Computed values

rev-vdW-DF2 run on HCOOH adsorbed on Ru(0001) precovered with 1.3 hfac per nm², 1.59 nm² cell, hfac: hexafluoroacetylacetonate (remark: this method missed its lab check on clean surfaces; an adsorbed state may be short-lived) finished: chemisorption or physisorption energy (negative if bound) = -1.14 eV
RPBE//rev-vdW-DF2 run on TiI4 adsorbed on Al-terminated Al3Ti(110) precovered with 17.1 Al per nm², 1.4 nm² cell (remark: the same calculation in rev-vdW-DF2 missed its lab check on clean surfaces; an adsorbed state may be short-lived; it may split as it lands) finished: chemisorption or physisorption energy (negative if bound) = -0.20 eV, shift in adsorption energy vs. the clean surface (positive if weaker) = 0.85 eV
rev-vdW-DF2//r2SCAN+rVV10 run on AsH₃ on α-cristobalite SiO₂(101) with 4.9 F/nm², coverage 0.61 per nm², intact (remark: not checked against measurements) finished: E_slab+ads − E_slab − E_ads,free = -0.19 eV
rev-vdW-DF2 run on Si₂H₆ adsorbed on Si-terminated PtSi(011) (axes b < a < c) carrying 15.8 preadsorbed Si per nm², 1.58 nm² cell (remark: this method missed its lab check on clean surfaces; the search may have missed a lower arrangement of the layer) finished: chemisorption or physisorption energy (negative if bound) = -0.42 eV, shift in adsorption energy vs. the clean surface (positive if weaker) = -0.07 eV